At the HSE06 ΔSCF on r²SCAN geometries level, an In atom (with a share of the trapped electrons; neighbours O at 2.29, 2.41 and 2.50 Å; nearest metal Zn at 3.04 Å; 2.51 Å from the defect) at interstitial H (charge -1; as a hydroxyl; nearest metals In at 2.5 Å, In at 2.7 Å, Zn at 2.8 Å, In at 2.8 Å and In at 3.1 Å) in reduced-density amorphous InGaZnO4 (ρ = 5.24 g cm⁻³) (remark: not checked against measurements; a learned potential made the glass; metals trap two of the electrons, and in HSE06 such forms are almost never as stable as charge +1; includes a lasting rearrangement of the glass; without the cell's charged background, about 0.2 eV higher per unit of positive charge) shows an indium 3d core-level binding energy minus its mean value in the film without defects of -0.39 eV.

At the HISS level, a self-trapped hole center in the peroxide configuration (q = +2) in amorphous In-Ga-Zn oxide (2:1:1 cation ratio) (within a few angstroms of one oxygen site at the valence band top, originally bonded to zinc at 1.92 Å and indium at 2.06 and 2.13 Å, Fermi level at the conduction band bottom, relative to the film without the defect) (remark: a learned potential made the glass; not checked against measurements, and a related check on crystals missed; one site in one model) shows a charged-state formation energy (q = +2) of 3.93 eV.

At the rev-vdW-DF2//r²SCAN+rVV10 level, SiH4 on GaN(0001) with F:top-Ga = 3:4 (adsorbed as the whole molecule, 0.95 per square nanometre) (remark: not checked against measurements; the slab has an unscreened polarization field; at best metastable, as a reacted form is lower in r2SCAN+rVV10; a bond of the surface opens) shows a ΔE_ads (negative means binding) of -0.62 eV.

At the rev-vdW-DF2 level, the elementary step CH2CH* + * → CH2C* + H* on CoSi2(111) with Si termination shows a C-H separation at the saddle point for the dissociating bond of 1.64 angstrom, a magnitude of the TS imaginary frequency with the slab atoms held fixed of 577 cm^-1, a q_Bader(ads) at the TS of -1.01 e and a ZPE difference between transition state and initial state of -0.17 eV.

At the r²SCAN with spin–orbit coupling + Boltzmann transport with a constant mean free path level, Rh2CsAs2 in #139 (DFT-r2SCAN optimised crystal structure) (remark: not checked against measurements) shows a transverse orbital magnetoresistance ratio averaged over three axes for field times mean free path of 100 T nm of 0.73 %, a transverse orbital magnetoresistance ratio averaged over three axes for field times mean free path of 1000 T nm of 33 %, an orbital magnetoresistance with field parallel to current (average of three axes, B times mean free path = 100 T nm) of 0.20 % and an orbital magnetoresistance with field parallel to current (average of three axes, B times mean free path = 1000 T nm) of 12 %.

According to r²SCAN+rVV10 on rev-vdW-DF2 geometries, an ordered monolayer of the phosphonic acid C10H6F17O3P (R-PO(OH)2 → RPO3H* + H*, R = 1H,1H,2H,2H-perfluorodecyl, H* on a surface anion) on unmodified HfO2(-111) in the monoclinic phase (remark: this kind of calculation missed its lab check; at one density or more, protons moved, so the layer isn't quite the equation's product) has a surface coverage giving the lowest energy per molecule, out of 2.29 and 3.44 of 2.29 molecules/nm².

According to GGA-PBEsol, the band of the antisymmetric C-H stretch of CH3 bonded to O (mixed with the symmetric C-H stretch of CH3 bonded to C; 2 modes per cell) at the reacting site after the step N-H* + Hf(MeCp)2Me(OMe) → N-Hf(MeCp)2(OMe)* + CH4 on β-Si3N4(0001) surface terminated with 6.0 NH2 and 6.0 NH per nm² (1.5 nm² surface cell) (remark: not checked against measurements; the product may have lower forms) has an absolute IR intensity A per cell (E-field perpendicular to the surface) of 20 km/mol.

At the rev-vdW-DF2 on r²SCAN+rVV10 geometries level, a lone Ag atom on a free-standing graphene membrane with a 21.8° tilt grain boundary consisting of pentagons and heptagons (remark: the same calculation in r2SCAN+rVV10 missed its lab check) shows a depth of the deepest binding site below the free-atom energy (positive if bound) of 0.28 eV, a transition-state energy for penetration relative to the free atom of 7.16 eV, an energy at the most stable site relative to an adatom on the pristine sheet of -0.11 eV and an energy difference between the penetration transition state and an adatom on the pristine sheet, positive if the transition state is higher of 7.32 eV.

According to ωB97M-V//ωB97X-D3(BJ), gaseous Zr(NMe2)(OH) (name: (dimethylamido)(hydroxo)zirconium) has a Zr 5s character of the added electron's orbital in the geometry-optimised anion of 65 %, a Zr 4d character of the added electron's orbital in the geometry-optimised anion of 22 %, a proportion of the additional electron's orbital in the relaxed negative ion not described by the free atoms' occupied shells of 11 % and a root-mean-square radius of the excess electron's orbital at the optimized anion geometry of 2.8 angstrom.

According to DD-r²SCAN, Li on Al's site in alpha-Al2O3 in R-3c (in its lowest form at each charge) (remark: the supercell may bias an open shell's anisotropy; not checked against measurements) has a strain derivative of the defect formation energy, dE_f/dε, for biaxial tension in the (001) plane, q = -1, EF at the VBM of -195 meV/%, a strain sensitivity of the defect formation energy under [100] uniaxial tensile stress, signed minimum over orientations (q = -1, Fermi level at VBM) of -71 meV/% and a max. dE_f/dε over orientations (uniaxial stress ∥ [100], tensile ε > 0, q = -1, EF = E_VBM) of -67 meV/%.

At the r²SCAN + T-matrix and Boltzmann transport level, Be on C's site in 4H-SiC in P63mc (4H polytype, quasi-cubic (k) C site, charge +4, Be relaxed off the site, like an interstitial beside a vacancy, no free-carrier scattering, averaged over directions) (remark: this method missed its lab check on dopants that give free carriers; the defect's scattering is probably a little low) shows a lattice thermal conductivity at room temperature for a defect concentration of 1 × 10¹⁷ cm⁻³ of 427 W/(m K), a κph (T = 300 K, n_def = 1 × 10¹⁸ cm⁻³) of 415 W/(m K), a kL (300 K, defect conc. 1e19 cm⁻³) of 341 W/(m K) and a lattice contribution to the thermal conductivity at room temperature with 1 × 10²⁰ defects per cm³ of 190 W/(m K).

According to HSE06, a H–vacancy defect pair (H_{i}–v_{O}) in ordered Hf0.5Zr0.5O2 in #7 (polar orthorhombic phase, Hf and Zr in alternate (001) planes, charge -2, spin 1/2, on the O site with 1 Hf and 2 Zr at a mean 2.11 Å, about C1 symmetry, nucleus: Hf with 7 O at 2.02 to 2.28 Å, 3.39 Å from the atom with the most spin) (remark: hardly checked against measurements for such a metal; the isotropic part lacks core polarization) has a ¹⁷⁷Hf isotropic hyperfine parameter a_iso of -5.98 MHz and an axial part (A∥ − A_iso)/2 of the ¹⁷⁷Hf hyperfine tensor of -0.55 MHz.